{"compound": "BaCeAl2O6", "space_group": "P4/mmm", "method": "r2SCAN, harmonic", "lowest Γ-point optical phonon frequency (r2SCAN, negative if imaginary) [1/cm]": 36, "r2SCAN maximum zone-center phonon frequency without the nonanalytic correction [1/cm]": 720, "lowest cell-doubling phonon frequency (r2SCAN, negative if imaginary) [1/cm]": -83, "phonon ω_min (r2SCAN, negative if imaginary, else 0) [1/cm]": -83, "max. phonon freq. (r2SCAN) [1/cm]": 801}
{"compound": "Na₂Sr₂Ti₄VSi₂O₂₀P", "space_group": "C2, monoclinic", "method": "r2SCAN, harmonic", "lowest Γ-point optical phonon frequency (r2SCAN, negative if imaginary) [1/cm]": 60, "r2SCAN maximum zone-center phonon frequency without the nonanalytic correction [1/cm]": 1057, "lowest cell-doubling phonon frequency (r2SCAN, negative if imaginary) [1/cm]": 35, "phonon ω_min (r2SCAN, negative if imaginary, else 0) [1/cm]": 0, "max. phonon freq. (r2SCAN) [1/cm]": 1077, "⟨ωph⟩ (r2SCAN) [1/cm]": 416}
{"compound": "TmScO3", "space_group": "Pnma", "method": "r2SCAN, harmonic", "lowest Γ-point optical phonon frequency (r2SCAN, negative if imaginary) [1/cm]": 76, "r2SCAN maximum zone-center phonon frequency without the nonanalytic correction [1/cm]": 678, "lowest cell-doubling phonon frequency (r2SCAN, negative if imaginary) [1/cm]": -16, "phonon ω_min (r2SCAN, negative if imaginary, else 0) [1/cm]": -16, "max. phonon freq. (r2SCAN) [1/cm]": 716}
{"compound": "cesium cadmium phosphide (CsCdP)", "space_group": "Cmcm, orthorhombic", "method": "r2SCAN, harmonic", "lowest Γ-point optical phonon frequency (r2SCAN, negative if imaginary) [1/cm]": 34, "r2SCAN maximum zone-center phonon frequency without the nonanalytic correction [1/cm]": 340, "lowest cell-doubling phonon frequency (r2SCAN, negative if imaginary) [1/cm]": 12, "phonon ω_min (r2SCAN, negative if imaginary, else 0) [1/cm]": 0, "r2SCAN phonon cutoff frequency ω_max [1/cm]": 359, "⟨ωph⟩ (r2SCAN) [1/cm]": 118}
{"compound": "AsTe", "space_group": "Fm-3m", "method": "r2SCAN+rVV10, harmonic", "lowest Γ-point optical phonon frequency (r2SCAN, negative if imaginary) [1/cm]": 148, "r2SCAN maximum zone-center phonon frequency without the nonanalytic correction [1/cm]": 148, "lowest cell-doubling phonon frequency (r2SCAN, negative if imaginary) [1/cm]": 36, "phonon ω_min (r2SCAN, negative if imaginary, else 0) [1/cm]": 0, "max. phonon freq. (r2SCAN) [1/cm]": 162, "⟨ωph⟩ (r2SCAN) [1/cm]": 96}
{"compound": "Li₅O₄H₃", "space_group": "Ama2, orthorhombic", "method": "r2SCAN, harmonic", "lowest Γ-point optical phonon frequency (r2SCAN, negative if imaginary) [1/cm]": 150, "r2SCAN maximum zone-center phonon frequency without the nonanalytic correction [1/cm]": 3733, "lowest cell-doubling phonon frequency (r2SCAN, negative if imaginary) [1/cm]": 86, "phonon ω_min (r2SCAN, negative if imaginary, else 0) [1/cm]": 0, "max. phonon freq. (r2SCAN) [1/cm]": 3735, "⟨ωph⟩ (r2SCAN) [1/cm]": 722}
{"compound": "scandium zirconium niobium carbide (ScZr₂NbC₄)", "space_group": "I4/mmm, tetragonal", "method": "r2SCAN, harmonic", "lowest Γ-point optical phonon frequency (r2SCAN, negative if imaginary) [1/cm]": 123, "r2SCAN maximum zone-center phonon frequency without the nonanalytic correction [1/cm]": 637, "lowest cell-doubling phonon frequency (r2SCAN, negative if imaginary) [1/cm]": 67, "phonon ω_min (r2SCAN, negative if imaginary, else 0) [1/cm]": 0, "max. phonon freq. (r2SCAN) [1/cm]": 714, "⟨ωph⟩ (r2SCAN) [1/cm]": 382}
{"compound": "Ti₂CF₂", "space_group": "P-3m1, trigonal", "method": "r2SCAN+rVV10, harmonic", "lowest Γ-point optical phonon frequency (r2SCAN, negative if imaginary) [1/cm]": 208, "r2SCAN maximum zone-center phonon frequency without the nonanalytic correction [1/cm]": 691, "lowest cell-doubling phonon frequency (r2SCAN, negative if imaginary) [1/cm]": 41, "phonon ω_min (r2SCAN, negative if imaginary, else 0) [1/cm]": 0, "max. phonon freq. (r2SCAN) [1/cm]": 694, "⟨ωph⟩ (r2SCAN) [1/cm]": 363}
{"compound": "Bi₂CsClF₆", "space_group": "Imm2, orthorhombic", "method": "r2SCAN+rVV10, harmonic", "lowest Γ-point optical phonon frequency (r2SCAN, negative if imaginary) [1/cm]": 35, "r2SCAN maximum zone-center phonon frequency without the nonanalytic correction [1/cm]": 452, "lowest cell-doubling phonon frequency (r2SCAN, negative if imaginary) [1/cm]": 16, "phonon ω_min (r2SCAN, negative if imaginary, else 0) [1/cm]": 0, "max. phonon freq. (r2SCAN) [1/cm]": 491, "⟨ωph⟩ (r2SCAN) [1/cm]": 192}